{"compound": "InGaZnO4 in the amorphous phase", "system": "In atom (neighbours O at 2.08, 2.14, 2.21 and 2.30 Å; H at 1.73 Å; nearest metal Zn at 3.23 Å; 1.73 Å from the defect) at interstitial H (charge -1; as H on metal; nearest metals In at 1.7 Å, Ga at 1.9 Å, Ga at 2.9 Å, In at 3.4 Å and In at 3.5 Å)", "method": "r2SCAN", "remark": "such values missed their lab check, which had only other elements; a learned potential made the glass; usually not the lowest form at this charge", "indium-115 quadrupolar coupling C_Q [MHz]": -420, "EFG tensor asymmetry": 0.23}